According to DFT (LDA), Be-alloyed rock-salt MgO containing 3 Be in place of Mg per 16 formula units (most stable configuration found, fully relaxed, monoclinic Cm, pseudocubic a ≤ b ≤ c) (remark: the same calculation in r2SCAN+rVV10 missed its lab check) has a fraction of the b-axis ionic permittivity due to the soft mode of 0.13 and a relative contribution of the soft mode to the lattice dielectric constant along c of 0.13.